Calculated properties

ωB97M-V//ωB97X-D3(BJ) predicts that the gas-phase ion-pair formation e⁻ + RhCp(PH3) → RhCp⁻ + PH3⁺ + e⁻ (remark: not checked against measurements; a ground state's spin is unsure) has a thermochemical threshold energy at 0 K of 10.73 eV. DD-r2SCAN predicts that a pair made of a N atom occupying an O lattice site and a N atom occupying an O lattice site (N$_{O}$–N$_{O}$) in alpha-aluminum oxide (ground-state configuration in each charge state) (remark: not checked against measurements) has a transition level above valence band (+2/+1) of 3.13 eV, a pressure coefficient of the transition level's height above the valence band (+2/+1) of -16 meV/GPa and a pressure coefficient of the transition level's depth below the conduction band (+2/+1) of 66 meV/GPa. LAK with a full core hole on r2SCAN geometries predicts that an O atom (neighbours In at 2.13 Å (which has 6 O), In at 2.15 Å (6 O), In at 2.18 Å (5 O)) in amorphous mixed oxide of indium, gallium and zinc in the atomic proportions 3:1:2 (quenched structure 2, no defects, broadening of 1 eV, energy axis shifted so the ZnO peak matches experiment) (remark: not checked against measurements; a learned potential made the glass) has a peak cross-section of the O K-edge absorption (1st of 3 peaks) of 0.84 Mb, a peak cross-section of the O K-edge absorption (2nd of 3 peaks) of 0.71 Mb and a peak cross-section of the O K-edge absorption (3rd of 3 peaks) of 0.74 Mb. transition-state theory on ωB97M(2)//PBE0-D3(BJ) with Lindemann falloff predicts that the gas-phase reaction AlH(CH3)Cl → AlCl + CH4 (remark: the same calculation in ωB97M-V missed its lab check on main-group rates; the program warned about an electronic state) has a log10 of the rate constant in s⁻¹ (300 °C, in 100 Pa of N2) of -18.4. transition-state theory on optB88-vdW//r2SCAN+rVV10 (no better than guessing on published processes) predicts that the initial uptake of tricarbonyl(1,3-cyclohexadiene)ruthenium with no inhibitor on bare Cu(111) versus methylated amorphous SiO2 (a model of SiOCH), with 2.8 Si-CH3 and 1.4 OH per nm² (precursor at 10 Pa) (remark: r2SCAN+rVV10 missed its lab check on sticking probabilities; first steps on ideal surfaces, not a film's selectivity; one patch of a glass that a learned potential made; the limits are for a further step that takes 1 s or no time; the slab may have a lower form; this approach missed its lab check on selectivity) has a lower limit of log10 of the uptake rate on Cu(111) over that on SiOCH (150 °C) of 9.5, a lower limit of log10 of the uptake rate on Cu(111) over that on SiOCH (250 °C) of 5.8, a lower limit of log10 of the uptake rate on Cu(111) over that on SiOCH (350 °C) of 3.2, a upper limit of log10 of the uptake rate on Cu(111) over that on SiOCH (150 °C) of 13.3, a upper limit of log10 of the uptake rate on Cu(111) over that on SiOCH (250 °C) of 12.6 and a upper limit of log10 of the uptake rate on Cu(111) over that on SiOCH (350 °C) of 11.4. HSE06+D3(BJ)//r2SCAN+rVV10 gives an adsorbed niobium cluster of 4 atoms on single-layer WSe$_{2}$ (lowest-energy isomer identified, without surface reaction) (remark: the same calculation in r2SCAN+rVV10 missed its lab check) a binding energy per atom against isolated adatoms (positive if bound) of 1.92 eV, a binding energy per atom against free atoms (positive if bound) of 3.86 eV and an energy to split into adsorbed clusters of 2 and 2 atoms of 3.97 eV. dielectric-dependent range-separated hybrid r2SCAN predicts that a vacancy of As beside a vacancy of As in free-standing monolayer arsenene (buckled honeycomb) (remark: such values missed their lab check) has a transition level above valence band (-1/-2) of 3.19 eV, a transition level below conduction band (-1/-2) of -0.11 eV and a transition level relative to the vacuum level (-1/-2) of -3.10 eV. PBEsol on rescaled r2SCAN geometries predicts that a free-standing 1.84 nm thick (010) film of NiSi (nickel monosilicide) in Pnma (11 atomic layers thick, top surface covered by an ordered hydrogen overlayer at 3.5 atoms nm⁻², T = 300 K, current ∥ [001]) (remark: not checked against measurements) has a ballistic conductance per width (Fermi level shifted by -0.2 eV) of 8.26 G₀/nm, a ballistic conductance per width (Fermi level shifted by -0.1 eV) of 8.31 G₀/nm, a ballistic conductance per width (Fermi level shifted by +0.1 eV) of 7.63 G₀/nm and a ballistic conductance per width (Fermi level shifted by +0.2 eV) of 7.55 G₀/nm. r2SCAN+rVV10 gives the etch step *Ti + *OH + HCl(g) → *Ti-Cl + H2O(g) (HCl turning OH into H2O, with its Cl going to Ti; once the site has reacted with 1 HCl) on TiO$_{2}$ termination of the clean tetragonal SrTiO$_{3}$(001) surface (cell area 1.21 nm²) a length of the new Ti-Cl bond in the product of 2.24 Å. r2SCAN on r2SCAN+rVV10 geometries gives a surface O atom (bonded to H and Si, and to Hf of the adsorbate; donating an H bond to O; 0.1 Å below the adsorbate-free surface's top heavy atom) beside the adsorbed product of the step O-H* + HfI4 → O-HfI3* + HI on α-cristobalite SiO$_{2}$(101) surface with 4.9 single silanol groups per nm² (coverage 0.61 × 10¹⁴ cm⁻²) (remark: the product may have lower forms) a Bader charge of O (ground state) of -1.49 e and a Bader charge of O (with the core hole, counting its charge) of -0.97 e. RPBE//rev-vdW-DF2 gives cyclo[CH$_{2}$CH$_{2}$CH$_{2}$CH$_{2}$CH$_{2}$CH]* → cyclo[CH$_{2}$CH$_{2}$CH$_{2}$CH$_{2}$CHCH]* + H* on Ir(211) (remark: not checked against measurements) a reaction energy (each species adsorbed separately) of -0.55 eV. a collision-limit estimate on r2SCAN-D4//PBE0-D3(BJ) predicts that the gas-phase reaction Ru(CO)4(thf) → Ru(CO)4 + THF (thf: tetrahydrofuran) (remark: not checked against measurements) has a log10 of an upper bound on the high-pressure rate constant in s⁻¹ (200 °C) of 10.8 and a log10 of an upper bound on the high-pressure rate constant in s⁻¹ (300 °C) of 12.2.